First-principles data

compound; case; theory; remark; Gibbs energy rise at 25 °C (between the two points that set ωB97M-V's barrier) [kJ/mol]
H3PO4-assisted hydrolysis of the Si–O bond in Si(OH)F2-OH in water; 3 further explicit waters, etchant at 1 mol/L, associative path; B3LYP-D4/C-PCM; this method missed its lab check; 28.2
SiCN etching by aqueous OH⁻ plus N(CH3)4⁺ (cluster Si(CH3)3-NHSiH3, Si-N bond broken); 3 further explicit waters, etchant at 1 mol/L, its parts already together, associative path; B3LYP-D4/C-PCM; "this method missed its lab check; ωB97M-V's Si-N barriers are far below those from measured etch rates"; 110.9
oxidation of the Si-Si bond of cluster-model silicon, SiH3-SiH3, by H2O2 in water; no further explicit waters, etchant at 1 mol/L, one-step oxidation; B3LYP-D4/C-PCM; this method missed its lab check; 167.9
SiHF-Si bond along an edge of a ten-atom silicon cage with H caps, as on Si(100), under aqueous peracetic acid/HF oxidation; 3 further explicit waters, etchant at 1 mol/L, its parts already together, multistep oxidation; B3LYP-D4/C-PCM; this method missed its lab check; 65.1